Simulation summary

## Ir(111) with a quarter monolayer of O adsorbed at fcc hollows in a (2×2) pattern, N atom (bonded to 2 C and Zr; N-C 1.45 Å, N-Zr 2.11 Å) of intact adsorbed ZrCp(NMe2)3, at a coverage of 0.98/nm²
r2SCAN ΔSCF on r2SCAN+rVV10 geometries results
remark: not checked against measurements; the hole is probably overscreened in this small cell; a charge-transfer final state, so the main line may lie higher
N 1s XPS chemical shift vs. N bonded to 2 C and Zr in gas-phase CpZr[N(CH3)2]3 (adsorbate-free surface work function added): 0.35 eV
final-state (screening) part of the N 1s shift (relative to N bonded to 2 C and Zr in gaseous ZrCp(NMe2)3, after adding the adsorbate-free surface's work function): -1.42 eV

## Si3N4 on the polar faces of GaN, N atom (bonded to 2 Si at 1.61 to 1.64 Å with an angle of 142°; 2.7 Å from the defect's centre; 3.5 Å into the amorphous Si3N4 from the interface at the Ga face (0001) of GaN) at an N vacancy (charge 0; spin moment 1 μB; 5.1 Å into the amorphous Si3N4 from the interface at the Ga face (0001) of GaN) in a stack
r2SCAN ΔSCF on HSE06 geometries results
remark: atoms' shifts narrowly missed their lab check; one small model of the interface; the mean of any spin-split line; includes a wider rearrangement of the stack; atoms move off their sites; includes this model's interface dipole
ΔBE(N 1s) vs. the interior average of defect-free GaN: -1.82 eV

## monoclinic ZrO2 [P21/c], interstitial N, charge -1, on the O site with 3 Zr at 2.05 to 2.16 Å, atom: N with 1 O at 1.49 Å and 3 Zr at 2.11 to 2.17 Å, part of the defect
r2SCAN ΔSCF results
remark: such values missed their lab check
N 1s core-level binding energy shift relative to substitutional N on the O site in charge state -1: 2.07 eV
initial-state N 1s binding-energy shift with respect to the N_O defect with charge -1: 1.69 eV
final-state relaxation contribution to the N 1s BE shift (reference: N on the O sublattice at charge -1): 0.38 eV

## metal-insulator-metal stack of amorphous HfO<sub>2</sub> and amorphous SiO<sub>2</sub> with TiN(001) electrodes (oxygen excess of 1.7 nm⁻²), N atom (bonded to 6 Ti at 2.00 to 2.21 Å; bonded to the added Ti; in the electrode's outer plane against the amorphous HfO2) at Ti on Hf's site (2.1 Å into the amorphous HfO2 from the electrode's outer plane) in a stack
LAK ΔSCF on r2SCAN geometries results
remark: atoms' shifts narrowly missed their lab check; one small model of the interface; includes a wider rearrangement of the stack
defect-induced shift in the N 1s binding energy of the same atom: 0.50 eV

## beta-Si3N4 [P63/m], Ge on Si's site next to O on N's site, charge +1, on the N site with 3 Si at 1.73 Å, atom: N with 2 Si at 1.73 to 1.74 Å and 1 Ge at 1.79 Å, 1.8 Å from the defect
PBEsol ΔSCF on r2SCAN geometries results
remark: such values missed their lab check
N 1s core-level shift relative to the same site in the perfect crystal: 0.76 eV
N 1s core-level shift with respect to the site-averaged pristine bulk value: 0.85 eV

## hydroxylated m-HfO<sub>2</sub>(-111) with terminal and bridging OH coverages of 2.3 and 2.3 nm⁻², N atom (in C4H11HfN2; bonded to 2 C and Hf, and to Hf of the surface; N-C 1.47 to 1.48 Å, N-Hf 2.16 Å, N-surface Hf 2.55 Å) of the adsorbed product of the step O-Hf(NMe2)3* → O-Hf(NMe2)(NMeCH2)* + HNMe2 (earlier: Hf(NMe2)4 binds at O-H and loses NMe2 as HNMe2), at a coverage of 0.76/nm²
r2SCAN ΔSCF on r2SCAN+rVV10 geometries results
remark: not checked against measurements; the product may have lower forms
N 1s ΔBE (ref.: N bound to 2 C and 1 Hf in gaseous Hf[N(CH3)2]4): 0.38 eV
initial-state N 1s CLS vs N bonded to 2 C and Hf in Hf(NMe2)4(g): 1.47 eV
final-state contribution to the N 1s binding energy shift relative to N bonded to 2 C and Hf in gas-phase Hf(NMe2)4: -1.09 eV

## non-crystalline InGaZnO<sub>4</sub> carrying 6.9 OH per nm² of surface, N atom (in C10H31N5Ta; bonded to 2 C and Ta, and to Ga of the surface) of reacted Ta(NMe2)5 (turned into C10H31N5Ta (with H from the slab, on Ga and O)), at a coverage of 0.86/nm²
PBEsol ΔSCF on r2SCAN+rVV10 geometries results
remark: not checked against measurements; one small patch, and a learned potential made the glass; the surface is metastable, as it has a lower form; other products may be lower
core-level N 1s binding-energy shift (relative to N bonded to 2 C and Ta in gaseous Ta(NMe2)5, the mean over its unlike such atoms): 0.49 eV

## Si<sub>3</sub>N<sub>4</sub> with an overlayer of SiO<sub>2</sub> (model 2), N atom (bonded to 3 Si at 1.71 to 1.78 Å; 1.8 Å from the defect's centre; 0.6 Å into the amorphous Si3N4 from the interface) at a Si dangling bond (backed by three N) (charge 0; spin moment 1 μB; 2.3 Å into the amorphous Si3N4 from the interface) in a stack
HSE06 ΔSCF results
remark: atoms' shifts narrowly missed their lab check; one small model of the interface; the mean of any spin-split line
core-level shift (CLS) of N 1s from its mean binding energy inside the pristine (defect-free) amorphous Si<sub>3</sub>N<sub>4</sub>: 0.35 eV

## non-crystalline SiO<sub>2</sub> carrying 4.1 OH per nm² of surface, N atom (in C8H25N4Sn; bonded to 2 C and Sn; accepting an H bond from O) of reacted Sn(NMe2)4 (turned into C8H25N4Sn (with H from the slab, on O)), at a coverage of 0.69/nm²
PBEsol ΔSCF on r2SCAN+rVV10 geometries results
remark: not checked against measurements; one small patch, and a learned potential made the glass; the surface is metastable, as it has a lower form; other products may be lower
N 1s XPS peak shift in binding energy, referenced to the N site bonded to 2 C and Sn in the gas-phase TDMASn precursor: 0.94 eV

## bixbyite In<sub>2</sub>O<sub>3</sub> [Ia-3, #206], pair made of a N dopant on an O site and a C dopant on an O site, charge +3, atom: N with 1 C at 1.29 Å and 3 In at 2.22 to 2.42 Å, part of the defect
r2SCAN ΔSCF results
remark: such values missed their lab check
N 1s core-level binding energy shift relative to substitutional N on the O site in charge state -1: 3.46 eV
initial-state N 1s binding-energy shift with respect to the N_O defect with charge -1: 2.70 eV
final-state relaxation contribution to the N 1s BE shift (reference: N on the O sublattice at charge -1): 0.76 eV

## bare TiN(100), N atom (in C3H8N; bonded to 2 C, and to Ti of the surface) of the adsorbed product of the step Hf(NEtMe)4 → Hf(NEtMe)3* + NEtMe*, coverage 0.86 per nm²
PBEsol ΔSCF on r2SCAN+rVV10 geometries results
remark: not checked against measurements; the product may have lower forms; the hole is probably overscreened in this small cell
core-level N 1s binding-energy shift (relative to N bonded to 2 C and Hf in gaseous Hf(NEtMe)4, after adding the adsorbate-free surface's work function): -2.00 eV

## clean α-Al<sub>2</sub>O<sub>3</sub>(0001) surface, N atom (in C2H6N; bonded to 2 C, and to Al of the surface) of reacted Ta(NMe2)5 (split into C8H24N4Ta (on Al and O) and C2H6N (on Al)), at a coverage of 0.73/nm²
PBEsol ΔSCF on r2SCAN+rVV10 geometries results
remark: not checked against measurements; other products may be lower
core-level N 1s binding-energy shift (relative to N bonded to 2 C and Ta in gaseous Ta(NMe2)5, the mean over its unlike such atoms): -0.80 eV

## (0001) face of GaN with three quarters of its outermost gallium atoms bound to NH<sub>2</sub> and the remainder to NH<sub>3</sub>, surface N atom (bonded to 4 Ga; 2.6 Å below the surface's top heavy atom; one of 12 alike)
r2SCAN ΔSCF on r2SCAN+rVV10 geometries results
remark: its lab check passed, but had no case like this; the slab has an unscreened polarization field; the slab's own field lowers the top's lines by roughly 0.2 eV against the substrate's
binding energy offset of the nitrogen 1s photoemission peak from the substrate's own peak: -0.02 eV
initial-state N 1s chemical shift referenced to the substrate signal: -0.13 eV

## Ru(0001), with a full layer of H in fcc hollows, N atom (in C9H24NO3Si, which has no bond to the surface; bonded to 3 H and C; donating an H bond to O) of reacted (3-aminopropyl)triethoxysilane (turned into C9H24NO3Si (with H from the slab, with no bond to the surface)), coverage 0.63 per nm²
PBEsol ΔSCF on r2SCAN+rVV10 geometries results
remark: not checked against measurements; other products may be lower; a charge-transfer final state, so the main line may lie higher
core-level N 1s binding-energy shift (relative to N bonded to 2 H and C in gaseous APTES, after adding the adsorbate-free surface's work function): 2.23 eV

## Si3N4 on the polar faces of Al0.25Ga0.75N, N atom (bonded to 1 Si at 1.88 Å, 1 Al at 1.89 Å and 2 Ga at 1.98 to 2.04 Å; 5.2 Å from the defect's centre; 0.7 Å into the Al0.25Ga0.75N from the interface at the N face (000-1) of Al0.25Ga0.75N) at an N vacancy (charge -1; 1.8 Å into the amorphous Si3N4 from the interface at the N face (000-1) of Al0.25Ga0.75N) in a stack
PBEsol ΔSCF on HSE06 geometries results
remark: atoms' shifts narrowly missed their lab check; one small model of the interface
ΔBE(N 1s) vs. the interior average of defect-free Al<sub>0.25</sub>Ga<sub>0.75</sub>N: 0.46 eV
initial-state N 1s CLS vs. the mean line of the defect-free Al<sub>0.25</sub>Ga<sub>0.75</sub>N interior: 0.42 eV
N 1s core-level shift due to final-state screening, measured from the interior average of the Al<sub>0.25</sub>Ga<sub>0.75</sub>N with the defect absent: 0.04 eV

## epitaxial Al<sub>0.25</sub>Ga<sub>0.75</sub>N on GaN(0001) with no misfit strain relaxation, N atom (bonded to 1 Al at 1.91 Å and 3 Ga at 1.95 Å; 5.1 Å from the defect's centre; 4.2 Å into the Al0.25Ga0.75N from the interface at the N face (000-1) of GaN) at an N vacancy (charge +1; 0.9 Å into the GaN from the interface at the N face (000-1) of GaN) in a stack
PBEsol ΔSCF on HSE06 geometries results
remark: atoms' shifts narrowly missed their lab check; one small model of the interface; the alloy is an ordered stand-in
defect-induced shift in the N 1s binding energy of the same atom: 0.34 eV
initial-state N 1s binding energy shift relative to the same atom in the defect-free structure: 0.38 eV
screening part of the defect-induced N 1s core-level shift (same atom, with vs. without the defect): -0.04 eV

## bare Si(100) in the p(2×2) buckled-dimer reconstruction, N atom (bonded to N, and to Si of the surface) of intact adsorbed N2O, at a coverage of 0.85/nm²
PBEsol ΔSCF on r2SCAN+rVV10 geometries results
remark: not checked against measurements; at best metastable, as a reacted form is lower; less sure, as electrons probably drifted into a level that the hole pulls down
chemical shift ΔE<sub>b</sub> of the nitrogen 1s binding energy relative to nitrogen bonded to nitrogen in N<sub>2</sub>O vapour: -5.92 eV

## bare Mo(110) slab, N atom (in C2H6N; bonded to 2 C, and to 2 Mo of the surface) of the adsorbed product of the step SiMe3(NMe2) → SiMe3* + NMe2*, at a coverage of 0.89/nm²
r2SCAN ΔSCF on r2SCAN+rVV10 geometries results
remark: not checked against measurements; the product may have lower forms
N 1s BE shift from N attached to 2 C and one Si in TMSDMA vapor, after addition of the adsorbate-free substrate's work function: -0.66 eV
initial-state component of the N 1s chemical shift with respect to N with one Si and 2 C neighbours in N,N-dimethyltrimethylsilylamine vapour, after addition of the pre-adsorption surface work function: 2.29 eV
N 1s final-state shift relative to N bonded to 2 C and Si in gas-phase DMATMS (vacuum-referenced by adding the adsorbate-free surface's work function): -2.95 eV

## bare Cu(111) slab, N atom (bonded to 2 F, and to 2 Cu of the surface) of intact adsorbed NF2, at a coverage of 1.14/nm²
PBEsol ΔSCF on r2SCAN+rVV10 geometries results
remark: not checked against measurements
N 1s binding energy shift relative to N bonded to 3 H in gas-phase NH<sub>3</sub>, with the work function of the adsorbate-free surface added: 0.23 eV

## bare (110) face of RuAl, N atom (in C4H12N2Si; bonded to 2 C and Si, and to Al of the surface) of reacted SiH2(NMe2)2 (split into C4H12N2Si (on Al and Ru) and 2 × H (on Ru)), at a coverage of 1.00/nm²
RPBE ΔSCF on r2SCAN+rVV10 geometries results
remark: not checked against measurements; other products may be lower
core-level N 1s binding-energy shift (relative to N bonded to 2 C and Si in gaseous SiH2(NMe2)2, after adding the adsorbate-free surface's work function): -0.70 eV

## hexagonal La2O3 [P-3m1], N on O's site next to interstitial H, charge 0, on the O site with 6 La at 2.73 Å, atom: N with 1 H at 1.02 Å, 6 La at 2.68 to 2.88 Å and 6 O at 3.11 to 3.18 Å, part of the defect
HSE06 ΔSCF on r2SCAN geometries results
remark: such values missed their lab check
N 1s core-level binding energy shift relative to substitutional N on the O site in charge state -1: 1.64 eV

## bare W(110) slab, N atom (in C8H22MoN4; bonded to 2 C and Mo, and to W of the surface; N-C 1.44 to 1.46 Å, N-Mo 2.29 Å, N-surface W 2.14 Å; one of 2 alike) of reacted Mo(NMe2)4 (split into C8H22MoN4 (on W) and 2 × H (on W)), at a coverage of 0.88/nm²
PBEsol ΔSCF on r2SCAN+rVV10 geometries results
remark: not checked against measurements; other products may be lower
core-level N 1s binding-energy shift (relative to N bonded to 2 C and Mo in gaseous Mo(NMe2)4, after adding the adsorbate-free surface's work function): -0.11 eV

## diamond-cubic Ge [Fd-3m], N on Ge's site next to interstitial F, at the measured lattice, charge 0, atom: N with 3 Ge at 1.94 to 1.96 Å and 1 F at 2.45 Å, part of the defect
HSE06 ΔSCF on r2SCAN geometries results
remark: such values missed their lab check; one k-point can split like atoms by about 0.3 eV
N 1s core-level binding energy shift relative to substitutional N on the Ge site in charge state -1: 0.19 eV

## wurtzite ZnO, pair made of a N dopant on an O site and a F dopant on an O site, charge 0, atom: N with 4 Zn at 1.88 to 1.94 Å, part of the defect
HSE06 ΔSCF on r2SCAN geometries results
remark: such values missed their lab check
N 1s core-level binding energy shift relative to substitutional N on the O site in charge state -1: 0.61 eV